Within r2SCAN, AlTi4N5 in P3m1 is found to have a density of 4.91 g/cm³, an energy above competing phases of 131 meV/atom, a cohesive energy of 6.38 eV/atom and a states at Fermi level of 0.34 per eV per atom.
Mg5SiSb2 in R-3m was studied in r2SCAN+rVV10, where its density equals 3.39 g/cm³, its energy above competing phases equals 4 meV/atom and its cohesive energy equals 2.81 eV/atom.
Within r2SCAN, AgHg2InS4 in I-42m is found to have a density of 6.17 g/cm³, an energy above competing phases of 17 meV/atom and a cohesive energy of 2.64 eV/atom.
Within r2SCAN+U, Na6Cu3Ti2GeO12 in P-1 is found to have a density of 4.54 g/cm³ and an energy above competing phases of 44 meV/atom.
LiIn2 in Immm was studied in r2SCAN, where its density equals 5.86 g/cm³, its energy above competing phases equals 48 meV/atom, its cohesive energy equals 2.35 eV/atom and its states at Fermi level equals 0.30 per eV per atom.
WN2 in P6_3/mmc was studied in r2SCAN, where its density equals 12.33 g/cm³ and its cohesive energy equals 6.21 eV/atom. Experiment gives WN2 (phase not stated) a density of 7.7 g/cm³ (298 K).
Within r2SCAN, LaNbO4 in P21 is found to have a density of 5.96 g/cm³, an energy above competing phases of 31 meV/atom and a cohesive energy of 7.01 eV/atom. As measured, LaNbO4 (monoclinic, C2/c) has a density of 5.906 g/cm³ (powder, X-ray density, XRD unit cell).
Sc3N2 in P-3m1 was studied in r2SCAN+D4, where its density equals 3.86 g/cm³, its energy above competing phases equals 18 meV/atom and its states at Fermi level equals 0.32 per eV per atom.
BaAu2Sn2 in P4/nmm was studied in r2SCAN, where its density equals 9.69 g/cm³, its energy above competing phases equals -37 meV/atom, its cohesive energy equals 3.69 eV/atom and its states at Fermi level equals 0.43 per eV per atom.
Within r2SCAN+U, Ba4Mn3O10 in Cmce is found to have a density of 6.08 g/cm³ and an energy above competing phases of -10 meV/atom.
orthorhombic perovskite ScVO3 was studied in r2SCAN+U, where its density equals 4.62 g/cm³ and its energy above competing phases equals 35 meV/atom.
InS in Pnnm was studied in r2SCAN, where its density equals 4.45 g/cm³, its energy above competing phases equals -42 meV/atom and its cohesive energy equals 3.38 eV/atom. As measured, it has a density of 5.18 g/cm³.
Within r2SCAN, ScHf3C4 in Cmmm is found to have a density of 10.42 g/cm³, a cohesive energy of 7.61 eV/atom and a states at Fermi level of 0.274 per eV per atom.
LiGaSb4 in F222 was studied in r2SCAN+rVV10, where its density equals 5.45 g/cm³, its energy above competing phases equals 72 meV/atom and its cohesive energy equals 2.80 eV/atom.
K2Sn2Se3 in I2_13 was studied in r2SCAN, where its density equals 3.60 g/cm³, its energy above competing phases equals 59 meV/atom and its cohesive energy equals 3.13 eV/atom.
TlCuCd2As2Se6 in I-42m was studied in r2SCAN, where its density equals 5.76 g/cm³, its energy above competing phases equals 3 meV/atom and its cohesive energy equals 2.83 eV/atom.
CuGaSi2As4 in I-42m was studied in r2SCAN, where its density equals 4.82 g/cm³, its energy above competing phases equals 30 meV/atom and its cohesive energy equals 3.61 eV/atom.
Within r2SCAN, AuCd2Zn in Fm-3m is found to have a density of 10.98 g/cm³, an energy above competing phases of 136 meV/atom, a cohesive energy of 1.79 eV/atom and a states at Fermi level of 0.25 per eV per atom.
Within r2SCAN, AgGaGe2P4 in I-4 is found to have a density of 4.49 g/cm³, an energy above competing phases of 23 meV/atom and a cohesive energy of 3.52 eV/atom.
Within r2SCAN, HfN in P63/mmc (no spin) is found to have a density of 13.77 g/cm³, a cohesive energy of 7.56 eV/atom and a states at Fermi level of 0.10 per eV per atom. In the lab, HfN (Fm-3m) shows a density of 13840 kg/m³. In the lab, HfN (NaCl type, Fm-3m) shows a cohesive energy of 7.99 eV per atom.
α-Cr (no spin) was studied in r2SCAN, where its density equals 7.63 g/cm³, its cohesive energy equals 3.23 eV/atom and its states at Fermi level equals 0.585 per eV per atom. Measurements on Cr (Im-3m) find a density of 7200 kg/m³ (at STP) and a cohesive energy of 396.6 kJ/mol (298 K).
BeZrN2 in I-42d was studied in r2SCAN, where its density equals 5.28 g/cm³ and its cohesive energy equals 5.97 eV/atom.
Within r2SCAN+rVV10, TlNbI3Br2Cl in P1 is found to have a density of 4.99 g/cm³, an energy above competing phases of 30 meV/atom and a cohesive energy of 3.07 eV/atom.
KAlSb4 in Pnma was studied in r2SCAN+rVV10, where its density equals 4.66 g/cm³ and its cohesive energy equals 2.95 eV/atom.